Simulation summary

PET-OMat-S (machine-learned potential) gives As substituting for S in rock-salt BaS (Fm-3m) (1 in 16) a ΔE_sub of 2.8 eV. GGA-PBE predicts that hexagonal MoC (molybdenum carbide) (P6_3/mmc) has a density of states N(E) averaged over approximately EF ± 0.2 eV of 0.394 states/eV per atom. PET-OMAD-S (machine-learned potential) predicts that the (0001) facet of trigonal TaGeSi (P3_212) (6.6 Å thick layer) has a γ_surf of 2.0 J/m2. vdW-DF-C09 predicts that the (100) facet of tetragonal CaLaAlO4 (calcium lanthanum aluminum oxide) (I4mm) (9.3 Å thick layer) has an electron affinity of 1.6 eV. optB86b-vdW predicts that a neutral Pb vacancy (site 4 of 5) in Pb5SnS4Se2 (P1) (36-atom cell, from the pure elements) (remark: doubtful: it includes the strain energy of another functional's geometry) has an energy of formation of 1.7 eV. PET-OMat-S+D3(BJ) (machine-learned potential) predicts that GeSiP2 (Cm) has a minimum optical phonon frequency ω_min at the Γ point (imaginary modes negative) of 71.30 cm^-1. PBE0@PBE gives a neutral Te antisite on the Se site (Te_Se) (site 4 of 4) in triclinic ordered InTe0.5Se0.5 (P1) (32 atoms per supercell) a calculated maximum bandgap in the neighbourhood of the Fermi energy of 1.485 eV and a calculated E_LUMO − E_HOMO of 1.485 eV. rev-vdW-DF2 gives orthorhombic TiWSi4 (titanium tungsten silicide) (F222) (remark: doubtful: it includes the strain energy of another functional's geometry) an E_form of -0.4 eV atom⁻¹. HSE06@PBE predicts that the (11-20) facet of trigonal Cd3SeTe2 (P3m1) (4.6 Å thick layer) has an electron affinity of 3.4 eV. PET-OMat-S (machine-learned potential) predicts that rhombohedral RuFe3C4 (ruthenium iron carbide) (R3) has a V/N of 9 Å³ per atom. PBE+D3(BJ) gives monoclinic HfSnS2Se2 (Pm) a mean interlayer distance of 5.984 Å. GGA-PBEsol gives W at the Nb position (W_Nb) in monoclinic TaNbO5 (tantalum niobium oxide) (P2/m) (on 1 of 4 sublattice sites) a unit cell dimension a of 3.828 Å, a unit cell dimension b of 7.706 Å, a ⟨dNN⟩ (dopant site, 6-fold coordination) of 1.940 Å and a relative change in mean atomic volume of -0.451 %. HSE06 predicts that the (11-20) facet of trigonal SnCSi (P3m1) (3.6 Å thick layer) has a calculated VBM–CBM gap of 1.8 eV. PBE0 predicts that monoclinic CdZnNb2O7 (cadmium zinc niobium oxide) (C2) has a calculated VBM–CBM gap of 5.6 eV. GGA-PBEsol gives hexagonal Hf3As2S3 (P-62m) a unit cell dimension a of 7.103 Å, a c-axis length of 3.623 Å, a theoretical density of 8.197 g/cc, a mean nearest-neighbor separation of 2.559 Å and an average distance d_avg from As to the 6 nearest atoms of 2.833 Å. GGA-PBEsol predicts that the (10-10) surface of PdCrSb2 (P-3m1) (10.6 Å film) has a density of states N(E) averaged over approximately EF ± 0.2 eV of 0.559 states/eV per atom, a spin polarization near the Fermi level of 10.33 % and a maximum local spin moment of 3.034 μB.